Calculated properties

Al1 Fe2 Mn1 [Fm-3m, #225]
functional: PBEsol+DMFT
remark: not the ground state
highest long-lived on-site d-electron moment in the paramagnetic (PM) phase: 2.797 μB
largest instantaneous d-shell magnetic moment: 3.143 μB

Ni4Al [I4/m]
functional: PBEsol+DMFT
highest long-lived on-site d-electron moment in the paramagnetic (PM) phase: 0.156 μB
largest instantaneous d-shell magnetic moment: 1.002 μB
effective mass enhancement: 1.694

Ta4Cr [R-3m]
functional: PBEsol+DMFT
highest long-lived on-site d-electron moment in the paramagnetic (PM) phase: 0.327 μB
largest instantaneous d-shell magnetic moment: 1.953 μB
effective mass enhancement: 1.085

Fe5 Ga1 [Cmmm, #65], under biaxial strain of -0.8% in the (001) plane
functional: PBEsol+DMFT
highest long-lived on-site d-electron moment in the paramagnetic (PM) phase: 2.206 μB
largest instantaneous d-shell magnetic moment: 2.552 μB

Pt1 Si1 Ti1 [F-43m, #216], under biaxial strain of +0.5% in the (001) plane
functional: PBEsol+DMFT
highest long-lived on-site d-electron moment in the paramagnetic (PM) phase: 0.000 μB
largest instantaneous d-shell magnetic moment: 1.573 μB

Cu3 Ga2 Ni1 [P-3m1, #164]
functional: PBEsol+DMFT
highest long-lived on-site d-electron moment in the paramagnetic (PM) phase: 0.272 μB
largest instantaneous d-shell magnetic moment: 1.025 μB
effective mass enhancement: 1.631

TiMoSi2 [Pmm2]
functional: PBEsol+DMFT
highest long-lived on-site d-electron moment in the paramagnetic (PM) phase: 0.091 μB
largest instantaneous d-shell magnetic moment: 1.725 μB
effective mass enhancement: 1.103

Au2 Cu1 Ti1 [P4/mmm, #123]
functional: PBEsol+DMFT
highest long-lived on-site d-electron moment in the paramagnetic (PM) phase: 0.476 μB
largest instantaneous d-shell magnetic moment: 1.680 μB
effective mass enhancement: 1.419

Co6 Nb1 Sn3 Zr2 [Immm, #71]
functional: PBEsol+DMFT
highest long-lived on-site d-electron moment in the paramagnetic (PM) phase: 0.638 μB
largest instantaneous d-shell magnetic moment: 1.695 μB
effective mass enhancement: 2.141

N2 Ti3 Zn1 [P6<sub>3</sub>/mmc, #194]
functional: PBEsol+DMFT
highest long-lived on-site d-electron moment in the paramagnetic (PM) phase: 0.131 μB
largest instantaneous d-shell magnetic moment: 1.544 μB
effective mass enhancement: 1.191

Pd1 Ta3 [Pm-3n, #223]
functional: PBEsol+DMFT
highest long-lived on-site d-electron moment in the paramagnetic (PM) phase: 0.023 μB
largest instantaneous d-shell magnetic moment: 0.894 μB
effective mass enhancement: 1.008

Ag3 Mo1 [Pmmm, #47]
functional: PBEsol+DMFT
highest long-lived on-site d-electron moment in the paramagnetic (PM) phase: 0.530 μB
largest instantaneous d-shell magnetic moment: 1.956 μB
effective mass enhancement: 1.400

Li2 Mg1 Se4 Ti1 [I-4, #82]
functional: PBEsol+DMFT
highest long-lived on-site d-electron moment in the paramagnetic (PM) phase: 0.040 μB
largest instantaneous d-shell magnetic moment: 1.467 μB

D019 Fe3Sn [P63/mmc], -0.5% uniaxial strain along [1-100]
functional: PBEsol+DMFT
highest long-lived on-site d-electron moment in the paramagnetic (PM) phase: 1.913 μB
largest instantaneous d-shell magnetic moment: 2.392 μB

La6 Mn1 N2 Zn1 [I4/mmm, #139], under biaxial strain of -1.2% in the (110) plane
functional: PBEsol+DMFT
highest long-lived on-site d-electron moment in the paramagnetic (PM) phase: 3.655 μB
largest instantaneous d-shell magnetic moment: 3.766 μB

Fe1 Gd1 Mn1 Si2 [I-4m2, #119]
functional: PBEsol+DMFT
highest long-lived on-site d-electron moment in the paramagnetic (PM) phase: 2.043 μB
largest instantaneous d-shell magnetic moment: 2.623 μB

C1 Cr1 Fe2 Sn1 [P4/mmm, #123]
functional: PBEsol+DMFT
highest long-lived on-site d-electron moment in the paramagnetic (PM) phase: 1.222 μB
largest instantaneous d-shell magnetic moment: 2.279 μB
effective mass enhancement: 3.135

H6 Mg1 Na1 Rh1 [F-43m, #216]
functional: PBEsol+DMFT
highest long-lived on-site d-electron moment in the paramagnetic (PM) phase: 0.025 μB
largest instantaneous d-shell magnetic moment: 1.048 μB

Pt6 Ta1 V1 [Cmmm, #65]
functional: PBEsol+DMFT
highest long-lived on-site d-electron moment in the paramagnetic (PM) phase: 0.698 μB
largest instantaneous d-shell magnetic moment: 2.002 μB
effective mass enhancement: 1.342

Pt3 V2 Zn1 [P4/mmm, #123], +1.5% strain applied along the [001] axis
functional: PBEsol+DMFT
highest long-lived on-site d-electron moment in the paramagnetic (PM) phase: 0.389 μB
largest instantaneous d-shell magnetic moment: 1.952 μB
effective mass enhancement: 1.362

CdInPd3Si [R3m]
functional: PBEsol+DMFT
highest long-lived on-site d-electron moment in the paramagnetic (PM) phase: 0.017 μB
largest instantaneous d-shell magnetic moment: 0.659 μB
effective mass enhancement: 1.014

Ag2 Al1 Ti1 [Fm-3m, #225]
functional: PBEsol+DMFT
highest long-lived on-site d-electron moment in the paramagnetic (PM) phase: 0.299 μB
largest instantaneous d-shell magnetic moment: 1.717 μB
effective mass enhancement: 1.269

La6GaFeO2 [Fm-3m]
functional: PBEsol+DMFT
remark: not the ground state
highest long-lived on-site d-electron moment in the paramagnetic (PM) phase: 2.885 μB
largest instantaneous d-shell magnetic moment: 2.975 μB

HfMoS3Te [P3m1]
functional: PBEsol+DMFT
highest long-lived on-site d-electron moment in the paramagnetic (PM) phase: 0.079 μB
largest instantaneous d-shell magnetic moment: 1.750 μB
effective mass enhancement: 1.024